Ti2MoRu in P4/mmm, No. 123 by HSE06 → D(E) averaged from about 0.4 eV below to about 0.4 eV above EF 0.704 states/eV per atom
U2Co3Si(10-10) surface in P63/mmc, No. 194, 13.1 Å film by PET-OMat-S (machine-learned potential) → surface formation energy 1.9 J/m2